Computed values

A Cl atom (bonded to Mo, and to Ti of the surface; one of 4 alike) of intact adsorbed MoCl5 on bare C54-TiSi2(001) (coverage 0.64 per nm²) was studied in r2SCAN+rVV10 (remark: the thin slab distorts; the surface is metastable, as it has a lower form; at best metastable, as a reacted form is lower), where its bond length Cl-Mo equals 2.66 Å, its bond length Cl-Ti (to the surface) equals 2.59 Å and its height above the adsorbate-free surface's top heavy atom equals 2.3 Å.

A Cl atom (bonded to Mo; accepting 2 H bonds from O; one of 4 alike) of intact adsorbed MoCl5 on OH-terminated amorphous Al2O3 (7.2 OH nm⁻²) (coverage 0.90 per nm²) was studied in r2SCAN+rVV10 (remark: one small patch, and a learned potential made the glass; the surface is metastable, as it has a lower form), where its bond length Cl-Mo equals 2.35 Å, its shortest hydrogen-bond length from H to its acceptor (accepted from O) equals 2.51 Å and its height above the adsorbate-free surface's top heavy atom equals 1.4 Å.